bare (10-10) surface of GaN, ordered monolayer of the thiol C7H8S (R-SH → RS* + H*, R = benzyl, H* on a surface anion), Γ = 4.06 molecules nm⁻², 2/cell by BEEF-vdW on rev-vdW-DF2 geometries (remark: this kind of calculation missed its lab check; such changes were mostly too negative) -> change in work function on coating (the step in the vacuum level, with no band bending) -0.77 eV
the reaction 1/2 [Cu(Me-amd)]2(g) + 7/6 [AlCl3]2(g) + 7/2 H2(g) → CuAl2(s) + 1/3 AlH2(Me-amd)(g) + 2/3 CH3CHNCH3(g) + 2/3 HCN(g) + 7 HCl(g), Me-amd: N,N'-dimethylacetamidinate by ωB97M(2) with measured sublimation enthalpies and rev-vdW-DF2's formation energy of the solid (remark: the same calculation in ωB97M-V missed its lab check) -> reaction enthalpy at 298 K 8.90 eV
amorphous indium gallium zinc oxide with an atomic ratio of In:Ga:Zn = 1:4:1, O atom (bonded to 1 In and 2 Ga; 3.54 Å from the defect) at interstitial H (charge -1; as H on metal; nearest metals Ga at 1.6 Å, Ga at 2.1 Å, In at 3.1 Å, Ga at 3.3 Å and Ga at 3.4 Å) by DFT (r2SCAN) (remark: such values missed their lab check; a learned potential made the glass; usually not the lowest form at this charge; includes a lasting rearrangement of the glass) -> quadrupole coupling C_Q of ¹⁷O 3.78 MHz, field-gradient asymmetry η 0.80
bare Ni(111), ordered monolayer of the phosphonic acid C18H39O3P (R-PO(OH)2 → RPO3* + H2, R = octadecyl), 3.21 molecules per nm², 1 per cell by r2SCAN+rVV10 on rev-vdW-DF2 geometries (remark: this kind of calculation missed its lab check; such changes were mostly too negative) -> change in work function on coating -0.75 eV
bare W(110), ordered monolayer of C6H6O (R-OH → RO* + ½ H2, R = phenyl), 3.54 molecules per nm², 1 per cell by BEEF-vdW on rev-vdW-DF2 geometries (remark: this kind of calculation missed its lab check; such changes were mostly too negative) -> change in work function on coating -1.00 eV
a-InZnO (In:Zn = 2:1), O atom (bonded to 3 In and 1 Zn; to 4 In without the defect; 2.92 Å from the defect) at an O vacancy holding two H (charge 0; as two H on metals; the missing O was bonded to 4 In; nearest metals In at 1.9 Å, In at 2.1 Å, In at 2.4 Å, In at 2.6 Å and In at 3.4 Å) by DFT (r2SCAN) (remark: not checked against measurements; a learned potential made the glass; with the core hole its sign may differ) -> initial-state O 1s binding-energy shift (relative to its element's mean in the defect-free film) -0.23 eV, initial-state O 1s binding-energy shift (relative to the same atom without the defect) -0.17 eV
H3PO4-assisted hydrolysis of the Si-O bond of Si(OH)2F-OH in aqueous solution, associative pathway, 3 additional explicit waters, etchant concentration 1 mol/L by LC-ωPBE-D3(BJ)/SMD//B3LYP-D4 (remark: this method missed its lab check; in ωB97M-V/SMD it lies below a neighboring minimum, so is no barrier from that side) -> Gibbs energy of the second transition state relative to the separated reactants (2 H transfers, 25 °C) 40.3 kJ/mol
bare Cu2O(111), C atom (in C3H7Cl2Si; bonded to 2 H and 2 C) of reacted Si(nPr)Cl3 (split into C3H7Cl2Si (on Cu and O) and Cl (on Cu)), coverage 0.81 per nm² by r2SCAN ΔSCF on r2SCAN+rVV10 geometries (remark: not checked against measurements; another termination may be more stable; the surface is metastable, as it has a lower form; includes a rearrangement of the slab; other products may be lower) -> core-level C 1s binding-energy shift (relative to C bonded to 2 H and 2 C in gaseous Si(nPr)Cl3) -0.60 eV, initial-state part of the C 1s shift (relative to C bonded to 2 H and 2 C in gaseous Si(nPr)Cl3) 0.76 eV, final-state (screening) part of the C 1s shift (relative to C bonded to 2 H and 2 C in gaseous Si(nPr)Cl3) -1.36 eV